Computed values

optB88-vdW predicts that a neutral Pd vacancy (site 3 of 3) in Pt4Pd5In4 in P-1 (26-atom cell, from the pure elements) (remark: doubtful: it includes the strain energy of another functional's geometry) has an E_form of 0.84 eV.
r2SCAN meta-GGA gives a neutral S vacancy (next to 3 Hf, 3 S and 1 Zr) in HfZr2S6 in P-3m1 (36-atom cell) a computed largest gap near E_F of 0.997 eV and a computed energy of the lowest unoccupied state relative to the highest occupied state of 0.000 eV.
HSE06+D3(BJ) gives a bromine-for-selenium substitution in skippenite (Bi₂Se₂Te) in R3̄m, rhombohedral (1 in every 14 substituted) (remark: doubtful) a substitutional energy of 0.07 eV.
r2SCAN meta-GGA predicts that LuAu₃ in Pmmn, orthorhombic has a Debye temperature Θ_D from the average sound velocity of 183.5 K.
HSE06 hybrid DFT gives the (010) face of Fe₄Co in Fmmm, orthorhombic (5.9 Å thick film) a density of states within about 0.2 eV of the Fermi energy of 0.415 states/eV per atom, a spin polarization ratio near the Fermi energy of -56.38 % and a maximum spin magnetic moment on a single atom of 3.163 Bohr magnetons.
OFR2 predicts that the (110) surface of Ca2Ge3O8 in C2/m (10.3 Å film) (remark: doubtful: it includes the strain energy of another functional's geometry) has a specific surface energy of 1.02 J/m2.
HISS predicts that a sheet of BSe in Fmm2 (1 layer) has a computed minimum direct energy gap of 4.791 eV and an orientationally averaged effective hole mass (harmonic average) of 0.207 m0.
DFT (PBEsol) gives the (101̄0) face of Ti₂Ge in P6̄2m, hexagonal (6.0 Å thick film) a density of states within about 0.2 eV of the Fermi energy of 1.690 states/eV per atom.
DFT (PBEsol) gives the (001) surface of Au8InSn2 in C2/m (12.9 Å film) a workfunction of 4.54 eV.
HSE06 hybrid DFT gives the (11-20) surface of SrCoO6At in P312 (5.2 Å film) a computed band gap of 2.40 eV.
SevenNet-0 (machine-learned potential) gives a sulfur-for-tellurium substitution in indium monotelluride (InTe) in Fm3̄m, cubic (1 in every 16 substituted) a substitutional energy of -0.14 eV.
DFT (PBEsol) predicts that the (100) surface of Rb2NaZrOF5 in I4mm (9.2 Å film) has a specific surface energy of 0.33 J/m2.
DFT-LDA gives the (11-20) surface of Rb2LiIrH6 in P-3m1 (8.9 Å film) (remark: doubtful: it includes the strain energy of another functional's geometry) a specific surface energy of 0.41 J/m2.
DFT (PBEsol) gives an antimony-for-mercury substitution in Ag₂HgSiS₄ in I4̄2m, tetragonal (1 in every 4 substituted) (remark: doubtful) a net spin magnetisation per cell of 0.490 Bohr magnetons and a maximum spin magnetic moment on a single atom of 0.143 Bohr magnetons.
PBEsol+DMFT predicts that a neutral vanadium self-interstitial in VSn₂Pt₂Se₁₀ in P3̄m1, trigonal (45-site supercell) has a maximum long-time d-shell magnetic moment in the paramagnetic phase of 2.408 Bohr magnetons and a largest instantaneous d-shell magnetic moment of 2.726 Bohr magnetons.
r2SCAN meta-GGA gives SrZnSn₂ in P2₁/m, monoclinic a unit-cell parameter a of 4.990 Å, a unit cell dimension b of 4.513 Å, a lattice parameter c of 10.01 Å and a cell angle beta (conventional cell) of 104.1 deg.
HSE06 hybrid DFT predicts that Li2ZrF6 in P-31m has a computed band gap of 9.15 eV.
PET-OMat-S (machine-learned potential) gives SnTe2 in P-3m1 (remark: doubtful: it relaxed to a cell whose proportions differ from the given one's by over 8%) a cell volume per atom of 31.7 Å³ per atom.
r2SCAN meta-GGA predicts that HfTi₂C in Cmmm, orthorhombic has a cell volume per atom of 15.6 Å³ per atom.
DFT-LDA predicts that the neutral calcium vacancy in NaCaCrH₆ in F4̄3m, cubic (36-site supercell) has a net spin magnetisation per cell of 10 Bohr magnetons and a maximum spin magnetic moment on a single atom of 2.318 Bohr magnetons.
r2SCAN meta-GGA predicts that the (010) surface of Sc2Te3 in C2/c (12.2 Å film) has an E_vac − E_VBM of 5.35 eV.
SevenNet-0 (machine-learned potential) gives VPtB in Cmcm a cell volume per atom of 11.5 Å³ per atom.
PBEsol+DMFT predicts that a neutral Rh vacancy in Fe4RhPt in F-43m (24-atom cell) has a maximum long-time d-shell magnetic moment in the paramagnetic phase of 2.124 Bohr magnetons and a largest instantaneous d-shell magnetic moment of 2.539 Bohr magnetons.
BEEF-vdW predicts that the (0001) face of Ag₈Cu in P3̄1m, trigonal (13.9 Å thick film) has a workfunction of 4.57 eV.
DFT (PBEsol) gives the (110) face of MgTiZn₂ in Fm3̄m, cubic (4.5 Å thick film) a density of states within about 0.2 eV of the Fermi energy of 1.074 states/eV per atom.
HISS predicts that the neutral germanium vacancy in SnIn₂GeP₄ in Fmm2, orthorhombic (32-site supercell) has a density of states within about 0.4 eV of the Fermi energy of 0.097 states/eV per atom.
r2SCAN meta-GGA gives the (010) face of lanthanum indate (LaInO₃) in P2₁/m, monoclinic (4.1 Å thick film) an EA of 2.42 eV.
HSE06 hybrid DFT predicts that a gallium-for-platinum substitution (next to 4 Cu and 8 Pt) in WPt₆Cu in P4/mmm, tetragonal (1 in every 24 substituted) has a substitutional energy of -1.38 eV.
rev-vdW-DF2 predicts that a substitutional sodium atom in face-centered cubic gold (1 in every 27 substituted) (remark: doubtful: it includes the strain energy of another functional's geometry) has a substitutional energy of -0.63 eV.
r2SCAN meta-GGA gives silver aluminum diselenide (AgAlSe₂) in R3̄m, rhombohedral a unit-cell parameter a of 3.734 Å, a lattice parameter c of 22.98 Å, a ρ of 5.256 g cm⁻³, a mean nearest-neighbour (NN) spacing of 2.490 Å and a shortest interatomic distance of 2.470 Å. Experimentally, AgAlSe2 (chalcopyrite, I-42d) has a density of 5.07 g/cm³ (X-ray).
HISS gives ZrMoO₄ in I4₁/amd, tetragonal a computed band gap of 4.10 eV.
r2SCAN meta-GGA gives a manganese-for-vanadium substitution in orthorhombic vanadia in Pmmn, orthorhombic (dopant: Mn, 12.5%) a unit-cell parameter a of 3.564 Å, a unit cell dimension b of 11.37 Å, a lattice parameter c of 4.409 Å, an average nearest-neighbor distance at the 5-coordinate dopant site of 1.789 Å and a volume change per atom of 0.141 %.